Calculated properties

With PBEsol, we obtain for orthorhombic ScYN2 [Cmmm] a bulk modulus of 187 GPa.
Calculations on HfV3Si2C2 [P3m1] with PET-OMat-S (machine-learned potential) yield a bulk modulus of 183 GPa.
With SevenNet-l3i5 (machine-learned potential), we obtain for rhombohedral K2RbErI6 [R3] a bulk modulus of 6 GPa.
With r2SCAN, we obtain for orthorhombic CdBiP [I212121] a bulk modulus of 36 GPa.
With PET-MAD-S 1.6 (machine-learned potential), we obtain for MoBiAs [Cmc21] a bulk modulus of 115 GPa.
Calculations on trigonal HgAlTeBr [P3m1] with PBEsol yield a bulk modulus of 13 GPa.
Calculations on tetragonal Cd3Mn2SeTe4 [I-4m2] with PET-OMat-S+D3(BJ) (machine-learned potential) (remark: not the ground state) yield a bulk modulus of 42 GPa.
Calculations on trigonal ordered BiSI0.75Cl0.25 [P3m1] with PET-OMat-S+D3(BJ) (machine-learned potential) yield a bulk modulus of 22 GPa.
With PET-OMat-S (machine-learned potential), we obtain for Nb5VN3 [Cm] a bulk modulus of 237 GPa.
With r2SCAN, we obtain for hexagonal Zr3PtNi2Zn3 [P-62m] a bulk modulus of 149 GPa.
Calculations on PbGe7 [P-4m2] with optB86b-vdW yield a bulk modulus of 53 GPa.
With PBEsol, we obtain for orthorhombic Hf2ZrTa3Mn6 [Cmmm] (remark: doubtful: it relaxed to a cell whose proportions differ from the given one's by over 8%) a bulk modulus of 210 GPa.
With PBEsol, we obtain for Ba4AsP11 [P1] a bulk modulus of 42 GPa.
With MACE-MPA-0 (machine-learned potential), we obtain for trigonal Ga4B2As3Sb3 [P3m1] a bulk modulus of 60 GPa.
With PBEsol, we obtain for tetragonal BeMgCd2Te4 [P-42m] a bulk modulus of 44 GPa.
Calculations on Rb2Mg2AsSb [P4mm] with PET-MAD-S 1.6 (machine-learned potential) yield a bulk modulus of 24 GPa.
Calculations on monoclinic ordered Mg0.25Cd0.75S0.25Te0.75 [Pm] with PBEsol yield a bulk modulus of 43 GPa.
Calculations on tetragonal ordered HgSe0.2Te0.8 [I-4m2] with Stillinger-Weber (force field) yield a bulk modulus of 44 GPa.
With PET-OMAD-S (machine-learned potential), we obtain for tetragonal InAl2P3 [I-4m2] a bulk modulus of 77 GPa.
With HSE06, we obtain for monoclinic TiY3N4 [Pm] a bulk modulus of 140 GPa.
Calculations on hexagonal Hf4AgZnN2 [P-6m2] with PET-MAD-S 1.6 (machine-learned potential) yield a bulk modulus of 138 GPa.
Calculations on orthorhombic ordered Sc0.4In0.6N [Imm2] with PET-OMat-S (machine-learned potential) yield a bulk modulus of 126 GPa.
Calculations on Nb5Mo3 [P4/mmm] with PBEsol yield a bulk modulus of 218 GPa.
With HISS, we obtain for rhombohedral YCd2AsO6 [R3] a bulk modulus of 178 GPa.